With r²SCAN+rVV10, we obtain for acetylacetone (enol) adsorbed on hydroxylated tetragonal SrTiO3(001), SrO-ended, with 3.3 OH that bridge two Sr and 3.3 lattice OH per nm² (adsorbed as the whole molecule, 0.83 per square nanometre) (remark: the real surface's reconstruction is left out; the surface is metastable, as it has a lower form; at best metastable, as a reacted form is lower in r2SCAN+rVV10; a bond of the surface opens) a substrate deformation energy E_def,sub of 1.99 eV, an E_def(adsorbate) of 2.30 eV, an interaction energy (E_int) of the distorted fragments, adsorbate and surface of -5.63 eV and an Ec^nl contribution to E_ads of -0.46 eV.